According to vdW-DF3-opt1, the BaLa<sub>2</sub>O<sub>2</sub> (101) surface (space group I4/mmm, #139) (film 8.1 angstroms in thickness) (remark: doubtful: it includes the strain energy of another functional's geometry) has a surface energy of 0.60 J/m2. At the DFT (r2SCAN) level, Y<sub>2</sub>Ga<sub>6</sub>As<sub>7</sub>N (space group Amm2, #38) shows a density of 5.359 g/cm³, a mean distance to the nearest neighbour of 2.391 Å, a lattice constant a of 9.873 Å, a lattice constant b of 8.141 Å, a lattice constant c of 8.748 Å and a mean distance from N to its 3 nearest neighbours of 1.957 Å. At the DFT (r2SCAN) level, a neutral interstitial H atom in rutile IrO<sub>2</sub> (24 atoms per supercell) shows a largest shift of a host atom of 0.290 Å. According to r2SCAN+D3(BJ), a sheet of ZnSnO3 (space group R3m) (3 layers) has a cleavage energy of 0.62 J/m2. According to DFT (LDA), the (11-20) surface of Au2AgZn (space group R-3m) (8.6 Å film) has a work function of 4.45 eV. According to DFT (PBEsol), the Y<sub>6</sub>MoSb<sub>2</sub> (10-10) surface (space group P-62m, #189) (film 14.0 angstroms in thickness) has a surface energy of 0.98 J/m2. At the hybrid DFT (HSE06) level, ordered Hf<sub>0.125</sub>Zr<sub>0.875</sub>N (space group P-6m2, #187) shows a bulk modulus of 270 GPa. At the HSEsol level, neutral interstitial Ta in Cu<sub>3</sub>TaS<sub>3</sub>Te (space group R3m, #160) (32 atoms per supercell) shows a computed widest gap near the Fermi level of 0.627 eV, a computed gap between filled and empty levels of 0.511 eV, a net spin moment of the cell of 1 μB and a largest spin moment on one atom of 0.415 μB. At the r2SCAN+SOC level, the Ti<sub>2</sub>TaGe (110) surface (space group P4/mmm, #123) (film 9.4 angstroms in thickness) shows a surface energy of 1.92 J/m2. According to DFT (PBEsol), the MnFe<sub>2</sub>Al<sub>3</sub> (101) surface (space group P4/mmm, #123) (film 10.8 angstroms in thickness) has a density of states within about 0.2 eV of the Fermi level of 0.770 states/eV per atom and a largest spin moment on one atom of 2.576 μB. According to DFT (PBEsol), Ta4AlGe (space group I422) has a density of states within about 0.4 eV of the Fermi level of 0.618 states/eV per atom. According to hybrid DFT (HSE06), an Y-for-W substitution in W<sub>2</sub>B (space group I4/mcm, #140) (substituted fraction x = 1/16) has a substitution energy of 2.12 eV. At the DFT (r2SCAN) level, a neutral Ge-on-Mn antisite in Y3Mn2Ge7 (space group P2/m) (24-atom cell) shows a mean outward shift of the defect site's first shell of neighbours of 0.185 Å and a largest shift of a host atom of 0.371 Å. According to DFT (LDA), V2Sn3Se10 (space group C2/m) has a net magnetic moment of 0.10 μB/atom. According to HISS, an Ir-for-Si substitution in Hf<sub>3</sub>Si<sub>2</sub> (space group P4/mbm, #127) (substituted fraction x = 1/12) has a density of states within about 0.4 eV of the Fermi level of 0.480 states/eV per atom. At the r2SCAN+D3(BJ)-ATM level, a neutral missing In atom in CaIn<sub>2</sub>Ga<sub>2</sub> (space group I4/mmm, #139) (25 atoms per supercell) shows a density of states within about 0.4 eV of the Fermi level of 0.290 states/eV per atom. At the DFT (r2SCAN) level, Sc substituting for Ti in ZrTiPd2Cu2Al2 (space group P-4m2) (1 in 4) shows a lattice constant a of 4.391 Å, a lattice constant c of 6.300 Å, a mean distance from the doped site to its 8 nearest neighbours of 2.735 Å and a change in volume per atom of 1.007 %. According to DFT (PBEsol), the Mo<sub>2</sub>RhNi (100) surface (space group I4/mmm, #139) (film 5.6 angstroms in thickness) has a work function of 4.50 eV. At the SG4 level, Sr<sub>2</sub>ZrTaO<sub>6</sub> (space group Fm-3m, #225) shows a highest zone-centre vibration of the computed cell of 820.2 cm⁻¹, a Poisson's ratio (Hill average) of 0.300, a longitudinal speed of sound in a polycrystal of 6.582 km/s, a transverse speed of sound in a polycrystal of 3.516 km/s and an elastic Debye temperature of 490.2 K. At the HISS level, the ordered In<sub>0.75</sub>Ga<sub>0.25</sub>P<sub>0.75</sub>Sb<sub>0.25</sub> (010) surface (space group Amm2, #38) (film 8.4 angstroms in thickness) shows an electron affinity of 3.94 eV. At the HSE06+D3(BJ) level, a Zn-for-Hf substitution in HfS<sub>3</sub> (space group P2<sub>1</sub>/m, #11) (substituted fraction x = 1/12) (remark: doubtful: it includes the strain energy of another functional's geometry) shows a substitution energy of 6.45 eV. At the DFT (r2SCAN) level, BiAlO<sub>3</sub> (space group Pcca, #54) shows a computed band gap of 2.82 eV. At the optPBE-vdW level, Ga substituting for Si in Co2AlSi (space group Fm-3m) (1 in 8) (remark: doubtful: it includes the strain energy of another functional's geometry) shows a substitution energy of 0.27 eV. According to hybrid DFT (HSE06), neutral interstitial Sn in NiSn<sub>2</sub> (space group Fm-3m, #225) (24 atoms per supercell) (remark: doubtful) has a density of states within about 0.4 eV of the Fermi level of 0.405 states/eV per atom. According to DFT (r2SCAN), the Hf<sub>2</sub>ZrMo<sub>3</sub>N<sub>6</sub> (10-10) surface (space group P-62m, #189) (film 13.2 angstroms in thickness) has a work function of 4.17 eV. According to DFT (r2SCAN), ordered Hf<sub>2.5</sub>Zr<sub>0.5</sub>O (space group C2, #5) has a volume of 17.1 Å³/atom. According to TASK, LiBa4Bi3O12 (space group Im-3m) has a mean electron effective mass of 0.41 m_e. At the hybrid DFT (HSE06) level, a B-for-Si substitution in Ag<sub>2</sub>ZnSiS<sub>4</sub> (space group Pmn2<sub>1</sub>, #31) (substituted fraction x = 1/4) shows a substitution energy of 2.28 eV. At the PBEsol+DMFT level, ZrNiGe (space group Pnma) shows a largest lasting moment of a d shell in the paramagnet of 0.035 μB, a largest instantaneous moment of a d shell of 1.014 μB and a mass enhancement of the quasiparticles of 1.171. According to EAM (force field), Mo6CuPt (space group Pm-3) has a bulk modulus of 225 GPa. According to DFT (PBEsol), a P-for-Sn substitution in Sr<sub>2</sub>SnO<sub>4</sub> (space group P4<sub>2</sub>/ncm, #138) (substituted fraction x = 1/4) (remark: doubtful: two programs disagree under PBEsol) has a substitution energy of 0.73 eV. According to HSE06@PBE, the cubic Mg<sub>2</sub>Ge (111) surface (film 7.4 angstroms in thickness) has an electron affinity of 2.45 eV.